| formula | system | theory | mean Ge-host bond distance (Ge in the 6th atomic layer) [Å] | mean length of the Ge atom's bonds to the host (in the ninth atomic layer) [Å] |
|---|---|---|---|---|
| Br-covered Si(001)-2×1 | neutral Ge atom on Si's site, surface cell area 2.36 nm² | r²SCAN+rVV10 | 2.39 | 2.39 |